- ReWS4 (space group P-6m2, hexagonal): rev-vdW-DF2 formation enthalpy -0.67 eV/atom
- ordered TaSi1.5Ge1.5C (space group R3m, rhombohedral): DFT-PBE formation enthalpy 0.32 eV/atom
- ordered AlP0.25As0.75 (space group Pmm2, orthorhombic): DFT-PBE formation enthalpy -0.52 eV/atom
- quartz (silica) (space group P3221, trigonal): DFT-r2SCAN (remark: doubtful: it includes the strain energy of another functional's geometry) formation enthalpy -3.05 eV/atom; vs observed: formation enthalpy = -3.15 eV/atom (α quartz, 298.15 K)
- Cs3Cl2Br (space group P-3m1): PET-OMat-S (machine-learned potential) formation enthalpy -2.00 eV/atom
- ordered Cs0.5K0.5PbI3 (space group P4/mmm, tetragonal): DFT (LDA) (remark: doubtful: it includes the strain energy of another functional's geometry) formation enthalpy -1.20 eV/atom
- HgSnS2 (space group R-3m, rhombohedral): DFT (LDA) formation enthalpy -0.42 eV/atom
- Ta2Si4C5Ge (space group P3m1, trigonal): DFT-r2SCAN (remark: doubtful: it includes the strain energy of another functional's geometry) formation enthalpy -0.05 eV/atom
- In3Cu5O4 (space group Cm): DFT-PBE formation enthalpy -0.46 eV/atom
- Ni2Tl2O3F2 (space group C2/m, monoclinic): PBE+U formation enthalpy -1.32 eV/atom
- MnSi2O5 (space group C2/c, monoclinic), ferromagnetic: DFT-PBEsol formation enthalpy -2.41 eV/atom
- MgZnTe2O8 (space group P2): RPBE (remark: doubtful: it includes the strain energy of another functional's geometry) formation enthalpy -1.11 eV/atom
- WVO4 (space group I-4m2, tetragonal): MS2 formation enthalpy -2.16 eV/atom
- NbTiSr2O6 (space group P4/mmm, tetragonal): MACE-MPA-0 (machine-learned potential) formation enthalpy -3.12 eV/atom
- SnInCu (space group P3m1, trigonal): PET-OMat-S (machine-learned potential) formation enthalpy 0.09 eV/atom
- PdRu3Ge2Si2 (space group Pm): DFT-PBE formation enthalpy -0.44 eV/atom
- Cd2PbSeTe2 (space group Cm, monoclinic): DFT-r2SCAN formation enthalpy -0.51 eV/atom
- ordered Mg0.4Cd0.6S0.8Se0.2 (space group R3m, rhombohedral): DFT-PBEsol formation enthalpy -0.94 eV/atom
- MoRh9 (space group P-6m2): rev-vdW-DF2 (remark: doubtful: it includes the strain energy of another functional's geometry) formation enthalpy -0.01 eV/atom
- SbNbO4 (space group P-6m2, hexagonal): PBE+D3(BJ) formation enthalpy -1.42 eV/atom
- ordered MgGe0.5Si0.5O3 (space group Cc, monoclinic): MS2 (remark: doubtful: it includes the strain energy of another functional's geometry) formation enthalpy -2.46 eV/atom
- Mn3AlAuO8 (space group Cm, monoclinic): vdW-DF-cx formation enthalpy -1.80 eV/atom
- Ni3Co3Pt2 (space group P4mm, tetragonal): LAK (remark: doubtful: it includes the strain energy of another functional's geometry) formation enthalpy -0.11 eV/atom
- ordered Hf0.5Zr0.5O2 (space group Cmmm, orthorhombic): DFT-PBEsol formation enthalpy -3.49 eV/atom
- Cu2Ta2P3Cl3 (space group Amm2): DFT-PBE formation enthalpy -0.40 eV/atom
- GeTi3O8 (space group Cmmm, orthorhombic): PW91 (remark: doubtful: it includes the strain energy of another functional's geometry) formation enthalpy -2.68 eV/atom
- ordered WS0.75Se1.25 (space group Cm, monoclinic), Cm site ordering, fraction of unlike pairs = 50%: r2SCAN+rVV10 (remark: doubtful: it includes the strain energy of another functional's geometry) formation enthalpy -0.74 eV/atom
- ordered Ta0.5Nb0.5HfC2 (space group Pmmm, orthorhombic): PW91 (remark: doubtful: it includes the strain energy of another functional's geometry) formation enthalpy 0.05 eV/atom
- InScO3 (space group R-3, rhombohedral): DFT-r2SCAN formation enthalpy -2.85 eV/atom
- ordered Ga0.6Al0.4P0.6Sb0.4 (space group R3m, rhombohedral): DFT-PBEsol formation enthalpy -0.24 eV/atom
- YNiGa3 (space group Pnma): DFT-PBE formation enthalpy -0.59 eV/atom
- ordered Sn0.25Ge1.75C (space group Cm, monoclinic): DFT-PBEsol formation enthalpy 0.54 eV/atom